Formula; Space group; Case; Method; Result
ZrV2C2; Immm; -; r2SCAN meta-GGA; "crystal density 5.844 g/cm3; average nearest-neighbor distance 2.073 Å; a 3.116 Å; b-axis length 3.999 Å; lattice parameter c 9.903 Å; mean Zr-site bond distance (CN = 4) 2.301 Å"
Sn2H7N3O2; P-1; -; r2SCAN+D3(BJ); "crystal density 3.179 g/cm3; average nearest-neighbor distance 1.388 Å; b-axis length 7.153 Å; lattice parameter c 10.28 Å; mean Sn-site bond distance (CN = 2) 1.707 Å"
FeRh2In; P4/mmm; P4/mmm-ordered, unlike-pair fraction 33%; GGA-PBEsol; "crystal density 10.70 g/cm3; average nearest-neighbor distance 2.632 Å"
Ti3Co3IrAl; C2221; -; r2SCAN meta-GGA; "crystal density 8.341 g/cm3; average nearest-neighbor distance 2.550 Å; a 5.997 Å; b-axis length 11.97 Å; lattice parameter c 5.984 Å; mean Ir-site bond distance (CN = 8) 2.609 Å"
GeIn2Te4; R-3m; -; r2SCAN+rVV10; "crystal density 6.388 g/cm3; average nearest-neighbor distance 2.906 Å; a 4.244 Å; lattice parameter c 40.63 Å; mean In-site bond distance (CN = 6) 3.018 Å"
Sr2Ca2Ga3GeN4; Pm; -; GGA-PBEsol; "crystal density 4.891 g/cm3; average nearest-neighbor distance 2.057 Å; a 7.345 Å; b-axis length 3.651 Å; lattice parameter c 7.510 Å; interaxial angle β in the conventional cell 90.18 deg"
Mo3Sb7; Im-3m; [001] axis strained uniaxially by +2%; r2SCAN meta-GGA; "crystal density 8.451 g/cm3; average nearest-neighbor distance 2.816 Å; shortest Mo–neighbor distance in the first coordination shell 2.806 Å; longest Mo bond length in the first coordination shell 3.132 Å; mean ε_trans -0.660 %"
Na2HgSnS2Te2; Fmm2; -; r2SCAN meta-GGA; "crystal density 4.386 g/cm3; average nearest-neighbor distance 2.613 Å; a 8.392 Å; b-axis length 9.001 Å; lattice parameter c 13.72 Å; mean Na-site bond distance (CN = 4) 2.896 Å"